DFT results

Q: What does PBE0-D3(BJ)//ωB97X-D3(BJ) give for the gas-phase dissociative electron attachment e⁻ + SbH2(NHtBu) → SbH(NHtBu) + H⁻ (remark: not checked against measurements)?
A: The thermochemical onset at 0 K is 1.97 eV.

Task: estimate the DD-r2SCAN result for a H–P defect pair (H(i)–P(Si)) in sinoite (disilicon dinitride oxide) (lowest-energy configuration for each charge state) (remark: not checked against measurements).
Answer: transition level ε(2-/0) measured from the VBM 6.28 eV, pressure coefficient of the (0/-2) transition level relative to the valence band maximum 64 meV/GPa and d[EC − ε(0/-2)]/dP 0 meV/GPa

Task: estimate the DFT-r2SCAN result for oxygen vacancy near the GeO2/Ge(110) interface (3.3 Å into the amorphous GeO2 from interface 1, site bonded to 2 Ge, EF at the VBM of Ge, vs. O2 molecules) (remark: one site in one model; not checked against measurements).
Answer: defect formation energy in charge state 0 2.77 eV

Task: estimate the DFT-PBEsol result for cobalt (Co) (P63/mmc) (pure shear stress on the (11-20) plane in the [0001] direction) (remark: past the first instability in PBEsol).
Answer: true shear stress at a shear strain of 12.2% 10.9 GPa, true shear stress at a shear strain of 14% 11.5 GPa, true shear stress at a shear strain of 15.5% 11.7 GPa, true shear stress at a shear strain of 17.5% 11.4 GPa and true shear stress at a shear strain of 21% 8.29 GPa

Task: estimate the LDA on r2SCAN+rVV10 geometries result for (0001)-oriented wurtzite ZnO between shorted (110)-oriented tantalum electrodes (8 cation planes, bcc Ta electrodes pseudomorphically strained to the film, single domain) (remark: the same calculation in r2SCAN+rVV10 missed its lab check; an electrode reconstructed; an interface reacted; a band edge is near the Fermi level in r2SCAN+rVV10, so carriers may spill into the film; includes any change in the interface's bonding).
Answer: change in electron Schottky barrier height on polarization reversal (P away from minus toward the electrode) -0.51 eV

Q: What does HISS give for a Si vacancy near the interface of HfO2/SiO2 on Si(001) (3.0 Å into the Si from interface 1, the upper (001) face of Si against SiO2, at a site bonded to 4 Si) (remark: one site in one model; one charge is only metastable; a nearby site is lower; a lower state of another sort isn't counted; not converged with the cell's size; the same calculation in HSE06 missed its lab check)?
A: The (-1/-2) charge transition level above the Si VBM is 1.42 eV.

Q: What does DD-r2SCAN give for a Cu–B defect pair (Cu(i)–B(Si)) in alpha-quartz silica (total magnetic moment 1 μB for q = -1 and 0 μB for q = -2, metastable configuration at q = -1) (remark: it has rearranged away from the named sites; one charge is never the lowest (negative U); such values missed their lab check)?
A: The energy released on relaxing charge state -1 from the equilibrium geometry of charge state -2 to its own is 1.21 eV, the Huang–Rhys factor in charge state -1, starting from the geometry of charge state -2 is 44, the effective phonon energy ħΩ in charge state -1, along the -1/-2 configuration coordinate is 21 meV, the energy released on relaxing charge state -2 from the equilibrium geometry of charge state -1 to its own is 1.15 eV, the Huang–Rhys factor in charge state -2, starting from the geometry of charge state -1 is 42 and the effective phonon energy ħΩ in charge state -2, along the -1/-2 configuration coordinate is 21 meV.

Q: What does DFT-r2SCAN give for a-Sn-Zn-O (Sn:Zn = 1:2) containing an H_i defect (154-atom model no. 5) (remark: a learned potential made the glass; the activation energy is too high, to judge by measurements on In-Ga-Zn oxides)?
A: The long-range migration barrier from the lowest-energy site, charge state +1 is 1.14 eV.

Task: estimate the r2SCAN+rVV10 result for niobium (110) surface, bare before adsorption, with 13.0 × 10¹⁴ I atoms/cm² adsorbed (surface unit cell of 0.92 nm²) (remark: a rebuilt layer, which a real surface needn't reach).
Answer: mean Bader charge per added iodine atom bonded to 3 Nb -0.51 e and ⟨d(I–Nb)⟩ for added I bonded to 3 Nb 2.921 Å

Q: What does r2SCAN with HSE06 band edges give for an interstitial Ta atom in zinc-blende ZnS (F-43m) (remark: a lower state may be missing; such peaks were too low in GaN)?
A: The free-to-bound emission peak (radiative hole capture, initial q = +1) is 1.61 eV.

Task: estimate the DFT-r2SCAN result for vacancy-assisted Li migration in ruthenium monosilicide (RuSi) (Pm-3m) (occupying the Ru lattice site, associated with a missing Ru atom).
Answer: Bader charge on Li at the saddle point 0.84 e, magnetic moment of Li at the transition state 0 μB, V_rel (saddle point) 3.3 Å³, minimum Li-Si distance at the transition state 2.52 Å and minimum Li-Ru distance at the transition state 2.82 Å

Task: estimate the DFT-HSE06 result for a C dangling bond (backed by three Si) near the interface of SiO2 on the polar faces of 4H-SiC (model 2) (0.8 Å into the 4H-SiC from interface 2, the C face, (000-1), of 4H-SiC against SiO2, total charge 0, reaction: C• + H2 → C-H + H) (remark: one path at one site in one model; this method missed its lab check).
Answer: TS energy referenced to the separated reactants, neutral dangling bond and gas-phase H2 0.99 eV, formation energy of the final state from the neutral dangling bond and gas-phase H2 0.72 eV and energy of the separated products relative to the separated reactants 0.15 eV

Task: estimate the RPBE ΔSCF on r2SCAN+rVV10 geometries result for a C atom (bonded to 2 H, O and C; one of 4 alike) of intact adsorbed Hf(OEt)4 on bare Mo(110) (coverage 0.65 per nm²) (remark: not checked against measurements).
Answer: core-level C 1s binding-energy shift (relative to C bonded to 2 H, O and C in gaseous Hf(OEt)4, after adding the adsorbate-free surface's work function) -1.21 eV

Q: What does rev-vdW-DF2 give for the reaction SiH3Cl* → SiH2Cl* + H* on Si-terminated C54-TiSi2(111) precovered with 3.7 N(CH3)2 per nm² (1.36 nm² cell) (remark: this method missed its lab check on clean surfaces' barriers; an adsorbed state may be short-lived; it may split as it lands; no saddle, as the path falls straight to the products)?
A: The energy of the highest point on the proposed path relative to the adsorbed reactant is 0.10 eV.

Q: What does RPBE on r2SCAN geometries give for an added Si atom in a-Ru46W28N26 (starting positions at the largest voids, after relaxation, mean over sites) (remark: not checked against measurements; a learned potential made the glass; the glass settled further at some sites)?
A: The insertion energy relative to bulk Si is -0.44 eV.

Q: What does DFT-r2SCAN give for the 16 O atoms (those within 4 Å of the defect) at an O vacancy holding one H (charge -1; as H on metal; the missing O was bonded to 4 In; nearest metals In at 1.7 Å, In at 1.8 Å, In at 2.2 Å, In at 2.4 Å and Zn at 3.2 Å) in amorphous InGaZnO_x (In/Ga/Zn molar ratio 5/1/3) (remark: not checked against measurements; a learned potential made the glass; it may ionize in a larger cell; metals trap two of the electrons, and in HSE06 such forms are almost never as stable as charge +1; without the cell's charged background, about 0.2 eV higher per unit of positive charge)?
A: The average initial-state O 1s BE shift vs. the same atoms in the defect-free cell is -0.04 eV.

Q: What does RPBE on r2SCAN+rVV10 geometries give for a shorted capacitor of polar (Pca21) Hf0.5Zr0.5O2 (001) between Nb-ended NbN(111) electrodes (8 cation planes thick, ordered alloy, rock-salt NbN strained to fit the film, abrupt single-domain model, polarization counted from cubic fluorite, polarized from bottom to top, with one O moved from the film's outermost layer into the electrode at the top interface, one per 79 Å², neutral cell) (remark: the same calculation in r2SCAN+rVV10 missed its lab check; an electrode reconstructed; includes a change in the film far from the defect)?
A: The energy with that O displaced into the electrode, relative to leaving it in place is 2.19 eV.

Task: estimate the r2SCAN+rVV10 result for a shorted MFM stack of IrAl(110)/o-Hf0.5Zr0.5O2(001) (Pca21)/IrAl(110) (ferroelectric: ordered alloy, 8 cation layers, single domain, electrodes: CsCl-type IrAl strained to the ferroelectric, interfaces: abrupt, polarization reference: cubic fluorite) (remark: not checked against measurements).
Answer: internal electric field along the film normal (positive along the polarization) 1.5 MV/cm

Task: estimate the DFT-r2SCAN result for an O atom (neighbours Ga at 1.85 Å (which has 3 O), In at 2.15 Å (5 O), In at 2.32 Å (5 O), In at 2.34 Å (5 O); 2.86 Å from the defect) at an O vacancy holding one H (charge 0; as H on metal; the missing O was bonded to 2 In and 2 Zn; nearest metals Zn at 1.8 Å, In at 2.1 Å, Zn at 2.5 Å, In at 2.5 Å and Zn at 3.7 Å) in amorphous InGaZnO_x (In/Ga/Zn molar ratio 3/1/1) (remark: a learned potential made the glass; it may ionize in a larger cell; this form is never the stable one in HSE06).
Answer: s-projected atomic spin population (PAW sphere) 0.007 electrons and on-site p spin magnetisation within the PAW radius 0.040 electrons

Q: What does r2SCAN+rVV10 give for a single aluminum adatom at a close-packed step of Ta(110) (remark: this method missed its lab check on barriers; the program warned about an electronic state; the slab's magnetism may be an artefact)?
A: The upper-terrace surface diffusion activation energy, hop mechanism is 0.377 eV, the Ea for step descent by hopping (initial state at the upper step edge) is 1.015 eV, the Ehrlich–Schwoebel barrier for hopping (step-descent saddle energy minus terrace saddle energy) is 0.575 eV, the Ea for step descent by exchange (initial state at the upper step edge) is 0.464 eV and the additional step-edge barrier for exchange descent, taken as descent saddle energy minus terrace saddle energy is 0.024 eV.

Q: What does HSE06 on r2SCAN geometries give for As on Ga's site at the Ga core of the Lomer edge dislocation in GaP (F-43m) (Burgers vector 1/2⟨110⟩, line along ⟨110⟩, glide plane (001), core structure: 5/7 ring, one defect per 15.4 Å of line) (remark: the same calculation in r2SCAN missed its lab check in Si; includes the potential of a charged line, which depends on the cell; the crystal between the cell's cores is strongly sheared)?
A: The dislocation binding energy with the Fermi level at the middle of the band gap, positive if attractive, defect charge +1 in the bulk and +2 at the dislocation core is 2.21 eV and the defect–dislocation interaction energy at defect charge q = +2, with attraction counted as positive is 2.53 eV.

Task: estimate the r2SCAN with HSE06 band edges result for an interstitial Ni atom in cubic scandium oxide (remark: a lower state may be missing; a further charge may be stable; the carriers may be the host's own; a charge may not be stable).
Answer: most positive thermodynamically stable charge state 4 e

Q: What does DFT-HSE06 give for Cd on B's site in Al7BN8 (Cm) (an ordered alloy)?
A: The nearest-neighbor Cd-N distance (charge state -3) is 2.19 Å and the displacement of Cd from the lattice site in charge state -3 is 0.06 Å.

Q: What does PW6B95-D3(BJ)//ωB97X-D3(BJ) give for the gas-phase oxidative addition RhH(PF3)3 + CH4 → RhH2(CH3)(PF3)3 (remark: the same calculation in ωB97M-V missed its lab check on activation energies)?
A: The activation enthalpy ΔH‡ at 298 K for the singlet pathway from isolated reactants is 99.0 kJ mol⁻¹.

Q: What does DFT-HSE06 give for phosphorus substituting for silicon with added hydrogen close to the interface between Si3N4 and Si(001) (at a depth of 1.2 Å in the Si from interface 1) (remark: one site in one model; one charge is only metastable; this method missed its lab check)?
A: The (+1/0) charge transition level above the Si VBM is -0.02 eV.

Task: estimate the DD-PBE0 on HSE06 geometries result for S on C's site next to S on C's site in 4H-SiC (P63mc) (4H polytype, charge +1, spin 1/2, on the hexagonal site of C and the quasi-cubic site of C, about Cs symmetry, nucleus: Si with 3 C at 1.84 to 1.86 Å and 1 S at 2.29 Å, with the most spin) (remark: the isotropic part lacks core polarization).
Answer: Fermi-contact hyperfine coupling a for silicon-29 -73.7 MHz and ²⁹Si dipolar hyperfine coupling T (A∥ = a_iso + 2T) -29.7 MHz

Task: estimate the r2SCAN with a full core hole result for the O atom (of those within 4 Å) whose 1s level changes most at an O vacancy (charge 0) in amorphous InGaZnO_x (In/Ga/Zn molar ratio 2/1/2) (remark: such values missed their lab check; a learned potential made the glass; some sites may ionize in a larger cell; some sites include a lasting rearrangement of the glass).
Answer: first-moment (centroid) shift ΔE of the O K-edge absorption versus the same atom in the defect-free host, mean for the 3 sites coordinated to 1 In and 2 Ga -0.06 eV

Q: What does LAK on r2SCAN geometries give for an In atom (bonded to 4 O and 1 H; to 6 O without the defect; 1.94 Å from the defect) at an O vacancy holding two H (charge +2; as one H on metal and a hydroxyl; the missing O was bonded to 2 In and 1 Ga; nearest metals In at 2.0 Å, In at 2.1 Å, Ga at 2.8 Å, Ga at 3.0 Å and Ga at 3.4 Å) in amorphous InGaZnO_x (In/Ga/Zn molar ratio 3/2/1) (remark: such values missed their lab check, which had only other elements; a learned potential made the glass)?
A: The ¹¹⁵In NMR quadrupolar coupling parameter C_Q is 346 MHz.

Q: What does DFT-r2SCAN give for Cu substituted for Co at the Σ3 (112)[1-10] STGB in cubic fluorite-type CoSi2 (Γ = 1/1.04 atoms/nm²) (remark: not checked against measurements)?
A: The impurity segregation energy at the most favourable site with respect to a substitutional lattice site in bulk CoSi2 (negative = exothermic) is -0.20 eV.

Task: estimate the DD-PBE0 on HSE06 geometries result for a vacancy–As defect pair (V(Ge)–As(Ge)) in rutile germanium dioxide (charge -2, spin 1/2, about C1 symmetry, nucleus: O with 3 Ge at 1.87 to 1.92 Å, 2.65 Å from the atom with the most spin).
Answer: isotropic ¹⁷O hyperfine constant A_iso -4.32 MHz, electron–nuclear dipolar coupling constant T for ¹⁷O (A∥ = A_iso + 2T) -3.84 MHz, ¹⁷O CQ 7.62 MHz and integrated spin magnetization in the atom's Voronoi volume 0.018 electrons

Task: estimate the rev-vdW-DF2//r2SCAN+rVV10 result for the reaction H* + H* → H2(g) (recombinative desorption) at a threefold atom at the trench's edge and the dimer atom that it bears (In-H and As-H) on otherwise clean InAs(001)-β2(2×4) (2.96 nm² cell) (remark: r2SCAN+rVV10 missed its lab check on barriers).
Answer: activation barrier 1.35 eV and reverse reaction barrier relative to the adsorbed product state 1.57 eV

Q: What does r2SCAN+rVV10 give for the band of the Si-H stretch of SiH bonded to B, two Si and Sn (one mode per cell) at the reacting site after the step BH3(g) → BH2* + H* (at the two atoms of one dimer (bare Si and bare Sn)) on clean, 2×1-reconstructed (001) face of silicon (2.4 nm² supercell) (remark: not checked against measurements; the product may have lower forms)?
A: The IR intensity per cell with the field normal to the surface is 4.2 km/mol.